When an O atom (bonded to 2 In and 2 Zn; 2.81 Å from the defect) at interstitial H (charge +1; as a hydroxyl; nearest metals Zn at 2.4 Å, Zn at 2.5 Å, Zn at 2.5 Å, In at 2.6 Å and In at 3.0 Å) in a-InGaZnO (In:Ga:Zn = 2:1:2) is calculated with LAK on r²SCAN geometries (remark: such values missed their lab check; a learned potential made the glass; includes a lasting rearrangement of the glass), the electric quadrupole coupling constant C_Q of the O-17 nucleus is 2.58 MHz.

We ran DFT (PBEsol) on a single Pd adatom on bare Ge(100), with buckled dimers (p(2×2)) (including any reaction with the surface) (remark: the same calculation in r2SCAN+rVV10 missed its lab check; an atom lies within the surface; it reacts with the surface, and a lower structure may well be missing) and found that its energy required to remove the adatom from the surface to vacuum as a free atom is 4.76 eV.

When N diffusion along the Σ17 (530)[001] symmetric tilt grain boundary in bcc Mo is calculated with DFT (PBEsol) (remark: the same calculation in r2SCAN missed its lab check), the activation energy for diffusion along [001] (including any defect formation energy) is 1.31 eV, the activation energy for diffusion along [3-50] (including any defect formation energy) is 1.31 eV, the change in diffusion activation energy from bulk to boundary (direction of lowest activation energy) is 0.52 eV and the minimum Qgb plus segregation energy, relative to lattice diffusion is -1.38 eV.

When a tungsten dopant on a hafnium site neighboring an interstitial hydrogen atom in HfZrO4 (HZO) (Pc) (polar orthorhombic phase, Hf and Zr in alternate (001) planes, charge -2, spin 1/2, about C1 symmetry, nucleus: O with 2 Zr at 2.03 to 2.15 Å and 1 Hf at 2.12 Å, 3.25 Å from the atom with the most spin) is calculated with PBEsol on HSE06 geometries, the isotropic hyperfine parameter a for ¹⁷O is -6.55 MHz, the anisotropic ¹⁷O hyperfine coupling constant b (A∥ = a + 2b) is -1.51 MHz, the CQ(¹⁷O) is 1.57 MHz and the spin density integrated over the atom's Voronoi cell is 0.016 electrons.

We ran HSE06 hybrid DFT on a calcium dopant on a bismuth site in BiSbTe3 (P2/m) (atomically ordered alloy, each species in equilibrium with its pure elemental phase) (remark: an unsure finite-size correction; not checked against measurements) and found that its midgap formation energy is -2.90 eV, its stable charge state q at midgap EF is -1 e and its formation energy E_f of the defect with charge -1 for a Fermi level at the top of the valence band is -2.58 eV.

When the formation of AlCl2* and Cl* from AlCl3* on the Al/Sc-terminated Al3Sc(111) slab with N(CH3)2 preadsorbed at a surface density of 4.3 nm⁻² (periodic surface cell of 1.16 square nanometres) is calculated with harmonic transition-state theory on RPBE//rev-vdW-DF2 (remark: the saddle has no imaginary mode on a rigid slab; the surface itself rearranges; may be too fast, as any rise to the separated fragments isn't counted), the log10 of the reactive sticking probability at 300 °C, assuming no blocking by the layer is -13.8.

We ran ωB97M-V//ωB97X-D3(BJ) on the initial complex formed between Ta(CH3)2(OH)Cl2 and H2O in the gas phase before protolytic cleavage to Ta(CH3)(OH)2Cl2 and CH4 (spin multiplicity 1) (remark: not checked against measurements) and found that its enthalpy relative to the separated reactants at 298 K is -35.5 kJ mol⁻¹.

We ran r2SCAN meta-GGA on Sn on N's site in V2N (P-31m) (the lowest of the inequivalent sites, rich limits set by the pure elements or spontaneous vacancies, ignoring other compounds) (remark: not checked against measurements) and found that its dissolution energy of Sn from bulk Sn (V-rich) is 5.92 eV and its dissolution energy of Sn from bulk Sn (N-rich) is 9.21 eV.